gas-phase dissociation BCl3(PMe3) → BCl3 + PMe3 by r²SCAN-D4//ωB97X-D3(BJ) (remark: not checked against measurements) => BDE at 0 K 1.31 eV
reaction CoH(CO)3(g) → Co(CO)3(g) + H(g) by ωB97M-V//ωB97X-D3(BJ) (remark: not checked against measurements; unsure, as CCSD(T) disagrees; the double hybrid and the other functionals disagree) => BDE at 0 K 2.22 eV
gas-phase dissociation SiH3(NHMe) → SiH3 + NHMe by r²SCAN-D4//ωB97X-D3(BJ) (remark: not checked against measurements) => BDE at 0 K 3.73 eV
gas-phase dissociation SiH3(SMe) → SiH2(SMe) + H by B2GP-PLYP-D3(BJ)//ωB97X-D3(BJ) (remark: not checked against measurements) => BDE at 0 K 3.71 eV
gas-phase dissociation InMe(OtBu) → In(OtBu) + CH3 by PBE0-D3(BJ)//ωB97X-D3(BJ) (remark: not checked against measurements) => BDE at 0 K 0.69 eV
reaction SnBrI2(g) → SnBrI(g) + I(g) by r²SCAN-D4//ωB97X-D3(BJ) (remark: not checked against measurements) => BDE at 0 K 1.11 eV
the gas-phase dissociation SiHClBr2 → SiHClBr + Br by ωB97M-V//ωB97X-D3(BJ) (remark: not checked against measurements) => BDE at 0 K 3.91 eV
gas-phase dissociation c-C4H7F → C4H6F (SMILES F[C]1CCC1) + H, parent molecule: fluorocyclobutane by B2GP-PLYP-D3(BJ)//ωB97X-D3(BJ) (remark: not checked against measurements) => BDE at 0 K 4.14 eV